crystal & space group & case & functional & remark & me* [m₀] \\
\hline
GeO₈PbS₂ & R-3m & - & r2SCAN & - & 0.73 \\
Cr₂KO₈RbSr & R3m & +1.5% biaxial strain in the (0001) plane & HSE06 & - & 2.65 \\
CuF₆Rb & R-3m & - & HSE06 & doubtful & 3.33 \\
Mg₄SSe₃ & Amm2 & +3.6% biaxial strain in the (001) plane & vdW-DF-cx & - & 0.21 \\
Ca₂CuLaSe₄ & Cmmm & - & HSE06 & doubtful & 0.49 \\
SSb₄SeTe₄ & - & atomically thin sheet & r2SCAN & - & 0.14 \\
NNbO₂Pb & P4/mmm & - & rSCAN & doubtful: the gap is so narrow that the bands may be inverted & 0.48 \\
In2GaAlAs4 & I-42m & - & PBEsol & doubtful: the gap is so narrow that the bands may be inverted & 0.02 \\